First-principles data

When Ti2Fe2CoPtAl2 (P-4m2) is calculated with r2SCAN, the platinum electric field gradient (Vzz) is 3.92 ×10²¹ V/m² and the ηQ(Pt) is 0.71. When Nb on Hf's site in NaHf2(AsO4)3 (R-3c) (in the growth that favours it most) is calculated with r2SCAN with HSE06 band edges, the defect formation enthalpy with the Fermi energy at midgap is 0.36 eV. We ran HSE06+SOC on the junction between Ge and Si0.75Ge0.15625Sn0.09375 on a (001) Ge substrate (remark: the electron barrier from the first layer into the second missed its lab check) and found that its barrier height for electrons going from Ge to Si0.75Ge0.15625Sn0.09375 is -0.385 eV and its theoretical band gap Eg of Si0.75Ge0.15625Sn0.09375 is 0.714 eV. We ran HSE06+SOC on holes in BaAgBiSe3 (P2_1/m, monoclinic) and found that its thermopower at room temperature for a doping level of 1e+21 cm⁻³ is 22 μV K⁻¹. When AcCoN3 (C2/m) is calculated with r2SCAN shifted to the HSE06 gap, the coefficient of direct absorption for 589 nm light is 18 per μm. When HgCdS2 (Pna21) is calculated with r2SCAN+rVV10, the Hg root mean square displacement (1D RMSD) at 298 K is 0.185 Å, the Cd root mean square displacement (1D RMSD) at 298 K is 0.148 Å and the S root mean square displacement (1D RMSD) at 298 K is 0.136 Å. We ran r2SCAN+SOC on TaNiIrGa (I-4m2) and found that its Ta orbital moment for magnetization along the c axis is 0.001 μ_B, its Ir orbital moment for magnetization along the c axis is 0.038 μ_B and its Ir orbital magnetic moment (spin quantization axis along a) is 0.008 μ_B. We ran r2SCAN on Bi2Cu5B4O14 (P-1, triclinic) (evaluated at temperature T = 300 K) and found that its phonon frequency below which 90% of the heat is carried for a grain size of 100 nm is 229 cm^-1. When In5Se (C2/m, monoclinic) is calculated with r2SCAN, the ΔE_hull is 74 meV atom⁻¹. We ran r2SCAN on the 197Au Mössbauer spectrum of Zr4AuSnC2 (P-6m2, hexagonal) and found that its QS(Au) is -3.26 mm/s, its gold electric field gradient (Vzz) is -30.8 ×10²¹ V/m² and its ηQ(Au) is 0.00. We ran r2SCAN on CoRuIr (Imm2, orthorhombic) and found that its ηQ(Co) is 0.08 and its ηQ(Ru) is 0.20. We ran r2SCAN+SOC on Ni9Zn2Sn (P4/mmm) and found that its magnetic anisotropy energy density is 0.32 MJ/m³, its magnetic anisotropy energy (MAE) is 0.034 meV per magnetic atom, its anisotropy field is 2.8 T, its magnetic hardness parameter √(K/(μ₀M_s²)) is 2.22 and its theoretical limit of the magnetic energy product (BH)_max is 16 kJ/m³. When MnNiPd14 (P4/mmm, tetragonal) is calculated with r2SCAN+SOC, the magnetic anisotropy energy density is -0.58 MJ/m³. We ran HSE06+SOC on Sr4BiNTe (I4mm, tetragonal) and found that its undoped c-axis Seebeck coefficient at 900 K is -16 μV K⁻¹. When In8Ga2Sn (C2/m) is calculated with r2SCAN, the ΔE_hull is 83 meV atom⁻¹. When Sc6FeGe2 (P-62m, hexagonal) is calculated with r2SCAN, the Curie temperature is 380 K, the magnetic transition temperature from mean-field theory (MFT) is 466 K, the Curie–Weiss θ is 466 K and the magnon energy bandwidth is 153 meV.